{"formula": "Zr2CuZn16", "sg": "R3m", "xc": "DFT (r2SCAN)", "λ at the reflectance dip [nm]": 530, "minimum reflectance of the dip [%]": 51}
{"formula": "RuZn2Si", "sg": "P63/mmc", "xc": "DFT (r2SCAN)", "λ at the reflectance dip [nm]": 720, "minimum reflectance of the dip [%]": 36}